Q: What does LDA give for AlGa₅P₅As [No. 8]?
A: The V/N is 20.3 Å3/atom.

Task: estimate the PET-OMat-S (machine-learned potential) result for dicobalt germanide [No. 62].
Answer: V/N 11.6 Å3/atom